First-principles data

Crystal  Case  Functional  Remark  Initial-state O 1s binding-energy shift (relative to its element's mean in the defect-free film) [eV]  Initial-state O 1s binding-energy shift (relative to the same atom without the defect) [eV]
amorphous InGaZnO4  O atom (bonded to 1 In, 1 Ga and 2 Zn; 2.70 Å from the defect) at interstitial H (charge -1; as a hydroxyl; nearest metals Ga at 2.7 Å, In at 2.8 Å, In at 2.8 Å, Zn at 2.9 Å and In at 2.9 Å)  DFT-r2SCAN  not checked against measurements; a learned potential made the glass; it may ionize in a larger cell; metals trap two of the electrons, and in HSE06 such forms are almost never as stable as charge +1; without the cell's charged background, about 0.2 eV higher per unit of positive charge; with the core hole its sign may differ  -0.02  -0.05
amorphous 1:1:4 indium-gallium-zinc oxide  O atom (bonded to 1 Ga and 3 Zn; 3.96 Å from the defect) at an O vacancy holding one H (charge -1; as H on metal; the missing O was bonded to 1 In, 1 Ga and 2 Zn; nearest metals Zn at 1.6 Å, In at 1.6 Å, Zn at 2.1 Å, Zn at 2.4 Å and Ga at 2.9 Å)  DFT-r2SCAN  not checked against measurements; a learned potential made the glass; it may ionize in a larger cell; metals trap two of the electrons, and in HSE06 such forms are almost never as stable as charge +1; without the cell's charged background, about 0.2 eV higher per unit of positive charge; with the core hole its sign may differ  0.67  0.00
In2O3 in the amorphous phase  O atom (bonded to 4 In; 2.68 Å from the defect) at interstitial H (charge -1; as H on metal; nearest metals In at 1.8 Å, In at 2.3 Å, In at 2.5 Å, In at 2.5 Å and In at 3.2 Å)  DFT-r2SCAN  not checked against measurements; a learned potential made the glass; usually not the lowest form at this charge; without the cell's charged background, about 0.2 eV higher per unit of positive charge; with the core hole its sign may differ  0.08  0.22
amorphous 3:1:2 indium-gallium-zinc oxide  O atom (bonded to 2 In, 1 Ga and 1 Zn; 3.84 Å from the defect) at an O vacancy (charge 0; the missing O was bonded to 1 In and 3 Zn; nearest metals In at 1.7 Å, Zn at 2.0 Å, Zn at 2.3 Å, Zn at 2.5 Å and Zn at 3.4 Å)  DFT-r2SCAN  not checked against measurements; a learned potential made the glass; it may ionize in a larger cell; with the core hole its sign may differ  0.00  -0.07
amorphous 1:3:6 indium-gallium-zinc oxide  O atom (bonded to 2 Ga and 2 Zn; 2.52 Å from the defect) at interstitial H (charge -1; as H on metal; nearest metals Ga at 1.6 Å, Zn at 1.9 Å, Ga at 2.5 Å, Zn at 3.2 Å and Zn at 3.5 Å)  DFT-r2SCAN  not checked against measurements; a learned potential made the glass; usually not the lowest form at this charge; without the cell's charged background, about 0.2 eV higher per unit of positive charge; with the core hole its sign may differ  -0.07  -0.60
amorphous In-Zn-O with In:Zn = 1:1  O atom (bonded to 4 In; 2.59 Å from the defect) at an O vacancy (charge +2; the missing O was bonded to 4 In; nearest metals In at 2.3 Å, In at 2.3 Å, In at 2.3 Å, In at 2.5 Å and In at 3.3 Å)  DFT-r2SCAN  not checked against measurements; a learned potential made the glass; the structure isn't a minimum in HSE06; includes a lasting rearrangement of the glass; without the cell's charged background, about 0.2 eV higher per unit of positive charge; with the core hole its sign may differ  0.10  0.35
amorphous 2:2:1 indium-gallium-zinc oxide  O atom (bonded to 4 In; 2.95 Å from the defect) at interstitial H (charge +1; as a hydroxyl; nearest metals In at 2.4 Å, In at 2.6 Å, Ga at 2.7 Å, In at 3.1 Å and In at 3.3 Å)  DFT-r2SCAN  not checked against measurements; a learned potential made the glass; includes a lasting rearrangement of the glass; without the cell's charged background, about 0.2 eV higher per unit of positive charge; with the core hole its sign may differ  -0.44  -0.37
amorphous In-Zn-O with In:Zn = 1:5  O atom (neighbours Zn at 2.03 Å (which has 3 O), Zn at 2.03 Å (5 O), Zn at 2.05 Å (4 O), Zn at 2.10 Å (4 O), Zn at 2.23 Å (5 O); 2.54 Å from the defect) at interstitial H (charge -1; as H on metal; nearest metals Zn at 1.6 Å, Zn at 1.7 Å, Zn at 2.4 Å, Zn at 2.6 Å and Zn at 3.1 Å)  DFT-r2SCAN  not checked against measurements; a learned potential made the glass; usually not the lowest form at this charge; without the cell's charged background, about 0.2 eV higher per unit of positive charge; with the core hole its sign may differ  -0.34  -0.39
amorphous 1:2:1 indium-gallium-zinc oxide  O atom (bonded to 3 Ga; 2.74 Å from the defect) at an O vacancy holding one H (charge +1; as H on metal; the missing O was bonded to 3 Ga; nearest metals Ga at 1.9 Å, Ga at 2.3 Å, Ga at 2.3 Å, Zn at 2.5 Å and Ga at 3.4 Å)  DFT-r2SCAN  not checked against measurements; a learned potential made the glass; without the cell's charged background, about 0.2 eV higher per unit of positive charge; with the core hole its sign may differ  -0.05  -0.02
amorphous In-Ga-O with In:Ga = 1:1  O atom (bonded to 2 In and 1 Ga; to 3 In and 1 Ga without the defect; 2.84 Å from the defect) at an O vacancy (charge +2; the missing O was bonded to 1 In and 2 Ga; nearest metals In at 2.1 Å, Ga at 2.2 Å, Ga at 2.3 Å, Ga at 2.7 Å and Ga at 3.2 Å)  DFT-r2SCAN  not checked against measurements; a learned potential made the glass; includes a lasting rearrangement of the glass; without the cell's charged background, about 0.2 eV higher per unit of positive charge; with the core hole its sign may differ  -0.60  -0.27
amorphous In-Ga-O with In:Ga = 3:1  O atom (bonded to 3 In; 2.67 Å from the defect) at interstitial H (charge +1; as a hydroxyl; nearest metals In at 2.5 Å, In at 2.7 Å, In at 2.7 Å, In at 2.9 Å and In at 3.2 Å)  DFT-r2SCAN  not checked against measurements; a learned potential made the glass; without the cell's charged background, about 0.2 eV higher per unit of positive charge; with the core hole its sign may differ  0.20  0.19
Ga2O3 in the amorphous phase  O atom (bonded to 3 Ga; 2.89 Å from the defect) at interstitial H (charge -1; as a hydroxyl; nearest metals Ga at 2.5 Å, Ga at 2.5 Å, Ga at 2.8 Å, Ga at 3.0 Å and Ga at 3.0 Å)  DFT-r2SCAN  not checked against measurements; a learned potential made the glass; metals trap two of the electrons, and in HSE06 such forms are almost never as stable as charge +1; includes a lasting rearrangement of the glass; without the cell's charged background, about 0.2 eV higher per unit of positive charge; with the core hole its sign may differ  0.25  -0.09
amorphous In-Ga oxide (In:Ga = 1:2)  O atom (bonded to 1 In and 2 Ga; to 1 In and 3 Ga without the defect; 2.09 Å from the defect) at an O vacancy (charge +2; the missing O was bonded to 1 In and 2 Ga; nearest metals Ga at 2.1 Å, In at 2.1 Å, Ga at 2.2 Å, Ga at 2.6 Å and Ga at 3.4 Å)  DFT-r2SCAN  not checked against measurements; a learned potential made the glass; includes a lasting rearrangement of the glass; without the cell's charged background, about 0.2 eV higher per unit of positive charge; with the core hole its sign may differ  1.08  0.50
amorphous 1:1:2 indium-gallium-zinc oxide  O atom (bonded to 2 In and 1 Zn; 3.66 Å from the defect) at interstitial H (charge -1; as a hydroxyl; nearest metals Ga at 2.5 Å, In at 2.7 Å, Ga at 2.8 Å, In at 3.0 Å and Zn at 3.1 Å)  DFT-r2SCAN  not checked against measurements; a learned potential made the glass; the structure isn't a minimum in HSE06; metals trap two of the electrons, and in HSE06 such forms are almost never as stable as charge +1; includes a lasting rearrangement of the glass; without the cell's charged background, about 0.2 eV higher per unit of positive charge; with the core hole its sign may differ  -0.37  0.47
amorphous Ga-Zn oxide (Ga:Zn = 1:1)  O atom (bonded to 1 Ga and 3 Zn; 3.47 Å from the defect) at an O vacancy (charge +2; the missing O was bonded to 2 Ga and 2 Zn; nearest metals Ga at 2.5 Å, Zn at 2.6 Å, Zn at 3.0 Å, Ga at 3.1 Å and Zn at 3.1 Å)  DFT-r2SCAN  not checked against measurements; a learned potential made the glass; without the cell's charged background, about 0.2 eV higher per unit of positive charge; with the core hole its sign may differ  0.52  0.16
amorphous In-Ga-Zn oxide (In:Ga:Zn = 2:1:1)  O atom (bonded to 3 In and 1 Ga; 2.87 Å from the defect) at an O vacancy holding one H (charge +1; as H on metal; the missing O was bonded to 1 In, 1 Ga and 1 Zn; nearest metals Ga at 1.8 Å, In at 2.3 Å, Zn at 2.6 Å, Ga at 3.3 Å and Zn at 3.5 Å)  DFT-r2SCAN  not checked against measurements; a learned potential made the glass; without the cell's charged background, about 0.2 eV higher per unit of positive charge; with the core hole its sign may differ  0.54  0.07